the gas-phase protolysis Pt(NH2)3F3 + NH3 → Pt(NH2)4F2 + HF; PBE0-D3(BJ)//ωB97X-D3(BJ) (remark: the same calculation in ωB97M-V missed its lab check on transition metals' reaction enthalpies; spin-contaminated); enthalpy change from reactants to products at 298 K 1.9 kJ mol⁻¹
diamond (C), Ge_{C}-B_{C} complex, charge 0, spin 1/2, about C3v symmetry, nucleus: C with 4 C at 1.52 to 1.56 Å, 4.23 Å from the atom with the most spin, mean of 3 alike; PBEsol on HSE06 geometries; carbon-13 contact hyperfine coupling 5.04 MHz; ¹³C anisotropic hyperfine parameter b (A∥ = a + 2b) 2.53 MHz; spin density integrated over the atom's Voronoi cell 0.018 electrons
adsorbed Zn monomer at a type-B step (triangular microfacet) on Al(111); r²SCAN+rVV10; nearest-neighbor Al distance at the step foot 2.58 Å; magnitude of the Hirshfeld spin moment at the step's foot 0.00 Bohr magnetons
Si(100)-2×1 surface saturated with H–Si–Si–NH2 dimers, all oriented the same way within a row, F atom (bonded to B; one of 3 alike) of intact adsorbed BF3, surface coverage 0.85 nm⁻²; r²SCAN+rVV10; bond length d(F-B) 1.39 Å; z coordinate relative to the highest non-hydrogen atom of the slab without adsorbate -0.4 Å
c-BN, Si_{B}-Mg_{B} complex, charge +1, spin 1/2, about Cs symmetry, nucleus: N with 4 B at 1.56 to 1.57 Å, 2.31 Å from the atom with the most spin, mean of 2 alike; PBEsol on HSE06 geometries; ¹⁴N isotropic hyperfine coupling constant 3.08 MHz; ¹⁴N dipolar HFCC A_dip (A∥ = A_iso + 2A_dip) 3.60 MHz; e²Qq/h (¹⁴N) 0.38 MHz; spin density integrated over the atom's Voronoi cell 0.057 electrons
HfZrO4 (Pc), W_{Hf}-Al_{Zr} complex, polar orthorhombic phase, Hf and Zr in alternate (001) planes, charge 0, spin 1/2, about C1 symmetry, nucleus: W with 7 O at 1.91 to 2.25 Å, part of the defect and with the most spin; HSE06 (remark: transition-metal guests' couplings missed their lab check; much of the isotropic part may be the PAW potential's error; the PAW potential made test molecules' isotropic parts too large; the orbital term is left out, and may be large; the isotropic part lacks core polarization; in a test radical the isotropic part was over 25% off the all-electron value); ¹⁸³W A-tensor principal component with the smallest absolute value -122 MHz; intermediate-magnitude principal value of A(¹⁸³W) -170 MHz; ¹⁸³W hyperfine coupling A_zz (principal component with the largest absolute value) -250 MHz
β-Si3N4(0001) with 6.0 NH2 and 6.0 NH per nm², etch step (*N)2(*NH)Ge(NH2) + HCl(g) → (*N)2(*NH)GeCl + NH3(g) (HCl replacing NH2; Ge in place of the reacting Si atom), 1.50 nm² cell; HSE06-D3(BJ)//r²SCAN+rVV10 with a CCSD(T) cluster correction (remark: not checked against measurements); reaction energy ΔE_r (free reactants → free products) -0.60 eV; final-state energy relative to the separated reactants (products still adsorbed) -0.86 eV; desorption energy of the gas-phase product 0.26 eV
amorphous In-Zn mixed oxide with a molar In-to-Zn ratio of 1:2, mean spectrum of 8 random O atoms, sample 4, generated by quenching, no defect introduced, smeared by 1 eV, energy axis anchored to the peak position measured for ZnO; r²SCAN with half a core hole (remark: such values missed their lab check; a learned potential made the glass); oxygen K-edge XAS onset (0.25 Mb cross-section threshold) 531.44 eV; E_centroid (O K-edge XAS, 528–548 eV) 538.46 eV; energy of the sole O K-edge XANES peak 533.8 eV
decomposition of SiH3N(CH3)2* to SiH2N(CH3)2* + H* over silicon-terminated Mo3Si(110) with preadsorbed iodine (5.9 atoms/nm²), 1.35 nm² of surface per periodic cell; optB88-vdW//rev-vdW-DF2 (remark: the same calculation in rev-vdW-DF2 missed its lab check on clean surfaces' barriers; the layer rearranges into a higher form than its reference, and a lower one may exist; getting through the layer probably has a higher barrier; it binds differently on the clean surface); E_TS(covered) − E_TS(clean), both relative to the gas phase 2.68 eV
Co diffusion along the Σ11 (113)[1-10] symmetric tilt grain boundary in fcc Ir; RPBE (remark: the same calculation in r2SCAN missed its lab check); E_segr vs the solute in its ground-state site in bulk Ir (<0 = bound) -0.10 eV
a-SiO2 (1 OH : 6 Si) with a single Co interstitial, in charge state +1, E_F = (E_VBM + E_CBM)/2, averaged over the most favourable site per cell; PBEsol on r²SCAN geometries (remark: not checked against measurements; the glass is a bond-switching model); formation energy in the Co-rich limit (bulk Co reference) 3.20 eV; solution energy relative to a free cobalt atom -2.62 eV
gas-phase dissociative ionization e⁻ + Co(acac)(C4H6) → Co(acac) + 1,3-C4H6⁺ + 2 e⁻, acac: acetylacetonato, ligand: butadiene; ωB97M-V//ωB97X-D3(BJ) (remark: not checked against measurements; spin-contaminated); thermodynamic energy threshold E_thr at 0 K 10.67 eV
reaction Rh(MeCp)(chd)* → Rh(cyclo[C(CH2)CHCHCHCH])(chd)* + H* on Rh(211), chd: 1,3-cyclohexadiene; RPBE//rev-vdW-DF2 (remark: an adsorbate's ring lies on the surface, and has nearly left its metal); E_a from the adsorbed reactant 0.59 eV
4H-SiC (P63mc), Cl on C's site next to Ga on Si's site, 4H polytype, charge -1, spin 1/2, on the hexagonal site of C and the hexagonal site of Si, about C1 symmetry, nucleus: Ga with 3 C at 1.93 to 1.94 Å and 1 Cl at 2.32 Å, part of the defect, 3.83 Å from the atom with the most spin; DD-PBE0 on HSE06 geometries; nuclear quadrupole coupling constant (NQCC) of gallium-69 94.4 MHz; spin density integrated over the atom's Voronoi cell 0.000 electrons
Al3Sc (Pm-3m), randomly placed Ge atoms on Al sites, mean over directions with stationary atoms, defect-to-lattice-site ratio 2.9:100, or 4% of the aluminum positions; LDA + Kubo-Greenwood on PBEsol geometries (remark: over 15% unsure, as the sampled cells differ; the extrapolation to zero broadening is over 20% unsure); ρ_0 5.7 micro-ohm cm; ratio of residual resistivity ρ_0 to defect content 2.0 μΩ cm per % of sites
NbAl3 (I4/mmm), He trapped at a vacancy of Al, the lowest of the inequivalent Al sites, He next to 4 Nb and 8 Al; RPBE on rescaled r²SCAN geometries (remark: not checked against measurements); interstitial He–vacancy binding energy without zero-point correction (positive = attractive) 2.23 eV; E_b(He–vacancy) for interstitial He (positive = bound, incl. r²SCAN ZPE) 2.28 eV
non-crystalline In–Ga–Zn oxide with [In]:[Ga]:[Zn] = 1:1:2, O atom (bonded to 2 In and 2 Zn; 3.44 Å from the defect) at an O vacancy with one H 4.3 Å away (charge -1; as H on metal; the missing O was bonded to 2 In and 2 Zn; the metals nearest to the vacant site are In at 1.7 Å, Zn at 1.9 Å, Zn at 2.0 Å, Zn at 2.6 Å and Zn at 3.3 Å); r2SCAN (remark: such values missed their lab check; a learned potential made the glass; it may ionize in a larger cell; metals trap two of the electrons, and in HSE06 such forms are almost never as stable as charge +1; includes a lasting rearrangement of the glass); electric quadrupole coupling constant C_Q of the O-17 nucleus 2.92 MHz; asymmetry parameter η of the electric field gradient tensor 0.07
amorphous Ga-Zn mixed oxide with a molar Ga-to-Zn ratio of 1:1, O atom (bonded to 1 Ga and 2 Zn; to 1 Ga and 3 Zn without the defect; 3.74 Å from the defect) at interstitial H (charge -1; as a hydroxyl; nearest metals Zn at 2.4 Å, Ga at 2.5 Å, Ga at 2.6 Å, Zn at 2.7 Å and Ga at 3.0 Å); LAK on r²SCAN geometries (remark: such values missed their lab check; a learned potential made the glass; metals trap two of the electrons; includes a lasting rearrangement of the glass); electric quadrupole coupling constant C_Q of the O-17 nucleus 4.24 MHz
β-Ga2O3, In_{Ga}-Ca_{Ga} complex, charge 0, spin 1/2, on the Ga site with 6 O at a mean 2.00 Å and the Ga site with 6 O at a mean 2.00 Å, about C1 symmetry, nucleus: Ca with 6 O at 2.14 to 2.32 Å, part of the defect, 2.32 Å from the atom with the most spin; r²SCAN on HSE06 geometries (remark: the isotropic part lacks core polarization); ⁴³Ca Fermi-contact hyperfine constant 2.63 MHz; anisotropic ⁴³Ca hyperfine constant b (A∥ = a + 2b) -0.30 MHz
hexagonal GeO2, P_{Ge}-Hf_{Ge} complex, charge +1, C1 symmetry, local vibrational mode: the 3rd highest of 9, mainly a stretch of O-P; RPBE at r²SCAN's lattice (remark: its lab check passed, but had no case like this); harmonic vibrational frequency 1007 cm-1
non-crystalline In–Ga–Zn oxide with [In]:[Ga]:[Zn] = 2:2:1, O atom (of a hydroxyl; neighbours Ga at 2.08 Å (which has 5 O), In at 2.23 Å (6 O), In at 2.33 Å (5 O); H at 0.973 Å; 0.97 Å from the defect) at interstitial H (charge +1; as a hydroxyl; nearest metals Ga at 2.5 Å, In at 2.7 Å, Ga at 2.8 Å, Zn at 2.8 Å and In at 2.9 Å); r²SCAN with half a core hole (remark: such values missed their lab check; a learned potential made the glass); O K-edge XANES onset shift (same atom, with defect minus without) 1.87 eV; shift of the intensity-weighted mean energy of the O K-edge absorption vs. the same atom with the defect absent 1.11 eV
hydroxylated anatase TiO2(001), with 4.7 terminal OH per nm², Si atom (bonded to N and 3 C) of intact adsorbed trimethyl(pyrrolidino)silane, coverage 0.78 per nm²; r²SCAN+rVV10 (remark: the real surface's full reconstruction is left out; at best metastable, as a reacted form is lower); bond length d(Si-N) 1.81 Å; Si-C bond length (min) 1.85 Å; max. Si-C bond distance 1.87 Å; z coordinate relative to the highest non-hydrogen atom of the slab without adsorbate 1.9 Å
bare rutile SnO2(110), ligand transfer O* + COF2 → O-COF* + F*, which hands F to a top Sn atom (originally bonded to 5 O), 1.29 nm² cell; transition-state theory on r²SCAN+rVV10 (remark: not checked against measurements; a barrierless path may exist; a higher saddle may lie on the way; sensitive to the slab's thickness; the saddle covers only a later part of the step); common logarithm of the elementary-step rate constant in s⁻¹ at 150 °C, referenced to the adsorbed state 3.5; common logarithm of the elementary-step rate constant in s⁻¹ at 250 °C, referenced to the adsorbed state 5.2; common logarithm of the elementary-step rate constant in s⁻¹ at 350 °C, referenced to the adsorbed state 6.4
α-cristobalite SiO2(101) with 4.9 single silanols per nm², C atom (in C5H5MgO3; bonded to H, 2 C and Mg) of the adsorbed product of the step O-Mg(C5H5)* + O3 → O-Mg(C5H5O3)* (earlier: MgCp2 binds at O-H and loses Cp as CpH), coverage 0.61 per nm²; HSE06 ΔSCF on r²SCAN+rVV10 geometries (remark: its lab check passed, but had no case like this; the product may have lower forms); C 1s binding energy (referenced to the vacuum level of the adsorbate-free surface, calibrated to one measured line) 288.40 eV
clean Ta(110), surface Ta atom (bonded to 10 Ta, and to Ge of the adsorbate; level with the adsorbate-free surface's top heavy atom) beside reacted GeH4 (split into GeH (on Ta) and 3 × H (on Ta)), surface coverage 0.81 nm⁻²; r²SCAN ΔSCF on r²SCAN+rVV10 geometries (remark: its lab check passed, but had no case like this; other products may be lower); binding energy of the Ta 4f7/2 photoemission line (zero at the Fermi level, calibrated using one measured line) 21.78 eV; binding energy offset of the tantalum 4f7/2 photoemission peak from the substrate's own peak 0.21 eV; initial-state contribution to the substrate-referenced tantalum 4f7/2 binding-energy shift 0.25 eV; final-state component of the Ta 4f7/2 CLS (referenced to the substrate line) -0.04 eV
hydroxylated bixbyite In2O3(111), with 3.4 bridging OH per nm², reaction O-H* + O-In(acac)2* → (O)2In(acac)* + Hacac (later ligand exchange; following O-H* + In(acac)3 → O-In(acac)2* + Hacac; the grafted In is bonded to one O and one OH of the surface), 1.78 nm² cell; r²SCAN+rVV10; ΔE_ZPE of activation -0.09 eV
non-crystalline In–Ga–Zn oxide with [In]:[Ga]:[Zn] = 1:4:1, O atom (bonded to 1 In, 2 Ga and 1 Zn; to 2 Ga and 1 Zn without the defect; 2.54 Å from the defect) at an O vacancy (charge 0; the missing O was bonded to 1 In and 2 Ga; nearest metals Ga at 1.3 Å, In at 1.9 Å, Ga at 2.0 Å, Zn at 3.3 Å and Ga at 3.4 Å); LAK on r²SCAN geometries (remark: such values missed their lab check; a learned potential made the glass); electric quadrupole coupling constant C_Q of the O-17 nucleus -3.38 MHz
amorphous Ta2O5 with 4.7 OH per nm², C atom (bonded to 2 H, O and C) of intact adsorbed EtOH, coverage 0.79 per nm²; HSE06 ΔSCF on r²SCAN+rVV10 geometries (remark: its lab check passed, but had no case like this; one small patch, and a learned potential made the glass; the surface is metastable, as it has a lower form); C 1s binding energy (referenced to the vacuum level of the adsorbate-free surface, calibrated to one measured line) 291.47 eV
a single Mn adatom on monolayer WS2 under 3% of biaxial tension; rev-vdW-DF2 (remark: the same calculation in r2SCAN+rVV10 missed its lab check on metal adatoms; a closer site of lower spin may have been missed; functionals disagree on its spin); E_b of the adatom relative to the free atom (negative = bound) -0.692 eV
amorphous Ga-Zn mixed oxide with a molar Ga-to-Zn ratio of 1:2, O atom (neighbours Ga at 1.85 Å (which has 5 O), Zn at 1.89 Å (4 O), Ga at 1.90 Å (5 O); 3.61 Å from the defect) at interstitial H (charge -1; as H on metal; nearest metals Zn at 1.7 Å, Ga at 1.7 Å, Zn at 2.7 Å, Zn at 3.0 Å and Zn at 3.1 Å); HSE06 ΔSCF on r²SCAN geometries (remark: not checked against measurements; a learned potential made the glass; usually not the lowest form at this charge; without the cell's charged background, about 0.2 eV higher per unit of positive charge); core-electron binding energy shift ΔCEBE of O 1s from the O mean in the defect-free film -0.25 eV
interstitial O near the a-HfO2/a-InGaZn4O7 interface, d = 0.5 Å from interface 1 into a-InGaZn4O7, bonding: 2 O (q = +2), 2 Hf + 1 Zn (q = -2); HSE06 (remark: one site in one model; a metastable level; the defect moves or rebonds away from this site; this method missed its lab check; includes rebonding); mass-weighted displacement ΔQ between charge states 0 and -1 6.6 amu^½ Å
monoclinic HfO2 (P2_1/c), Li_{i}-S_{O} complex, charge +1, on the O site with 3 Hf at 2.04 to 2.14 Å, atom: Li with 4 O at 1.82 to 2.14 Å, 3 Hf at 2.49 to 2.83 Å and 1 S at 2.68 Å, part of the defect; r²SCAN ΔSCF (remark: such values missed their lab check, which had only other elements); ΔE_B(Li 1s) relative to Li_Hf (q = -3) 1.28 eV; initial-state Li 1s binding-energy shift with respect to the Li_Hf defect with charge -3 2.03 eV; final-state relaxation contribution to the Li 1s BE shift (reference: Li on the Hf sublattice at charge -3) -0.75 eV